Computed values

At the RPBE level, Mn grain-boundary diffusion in the Σ = 11 (332)[1-10] symmetric tilt GB of FCC Cu (remark: the same calculation in r2SCAN missed its lab check) shows an activation energy for diffusion along [1-10] (including any defect formation energy) of 1.07 eV and an activation energy for diffusion along [11-3] (including any defect formation energy) of 1.52 eV.
According to PBEsol, lattice diffusion of Zr in Ru (remark: the same calculation in r2SCAN missed its lab check) has a sum of migration energy and any defect formation energy of 5.02 eV.
According to PBEsol, O transport along the Σ5 (001) twist grain boundary in fcc Ir (remark: the same calculation in r2SCAN missed its lab check) has an activation energy for diffusion along [310] (including any defect formation energy) of 1.63 eV, an activation energy for diffusion along [-130] (including any defect formation energy) of 1.63 eV, a minimum activation energy over directions, referenced to bulk diffusion of -1.03 eV and an activation energy in the easiest direction minus the bulk value, plus the segregation energy of -2.55 eV.